DFT results

We ran ωB97X-D3(BJ) on the first-order saddle point on the gas-phase protolysis pathway from SiF$_3$OCH$_3$ + CH$_3$OH to SiF$_2$(OCH$_3$)$_2$ + HF (on the singlet potential energy surface) and found that its incipient H–F bond distance is 1.21 angstrom and its Mayer bond order (MBO) of the H–F bond being formed is 0.41.
We ran ωB97X-D3(BJ) on the transition state of the gas-phase protolysis RuHF4 + H2 → RuH2F3 + HF (doublet path) (remark: spin-contaminated) and found that its incipient H–F bond distance is 1.35 angstrom and its Mayer bond order (MBO) of the H–F bond being formed is 0.23.
We ran ωB97X-V on the transition state of the gas-phase protolysis RuF5 + H2O2 → Ru(OOH)F4 + HF (quartet path) and found that its incipient H–F bond distance is 0.96 angstrom and its Mayer bond order (MBO) of the H–F bond being formed is 0.87.